Calculated properties

Ba5Sb2O2 in Ima2 was studied in r2SCAN+rVV10, where its net magnetic moment equals 0.0 μB/atom.
Within r2SCAN, CdSnSbP in I2_12_12_1 is found to have a net magnetic moment of 0.0 μB/atom.
Fe2Co5Si in Pbam was studied in r2SCAN, where its net magnetic moment equals 1.6 μB/atom.
Within optB86b-vdW, HgC4F6 in P-1 is found to have a net magnetic moment of 0.0 μB/atom.